Computed values

With DFT-HSE06, we obtain for Ba on Ga's site in GaAlSb2 (space group P-4m2) (an ordered alloy) (remark: this charge state isn't settled) a nearest-neighbor Ba-Sb distance (charge state +1) of 3.16 Å and a Ba displacement from the ideal lattice site, charge state +1 of 1.22 Å.